Calculations on Si_Hf in the TiN(001)/a-HfO2/TiN(001) stack (8.6×10¹³ cm⁻², site in the amorphous HfO2 3.1 Å from the electrode's outer plane at interface 1, bonded to 1 N and 5 O) with LAK (remark: one site in one model; the defect moves or rebonds away from this site) yield a number of Bader electrons that the electrode gains from the defect of -0.09 and a Bader charge of the Si atom of 3.35 e.
With DFT (r2SCAN), we obtain for F interstitial in an amorphous SiO2 stack sandwiched between TaN(001) electrodes, with 4.0 more O atoms per nm² (distance to the outermost electrode plane 1.7 Å, interface 1, sheet density 8.0×10¹³ cm⁻²) (remark: one site in one model) a number of Bader electrons that the electrode gains from the defect of -0.51, a length of the F atom's shortest bond, to Ta of 1.910 Å and a Bader charge of the F atom of -0.71 e.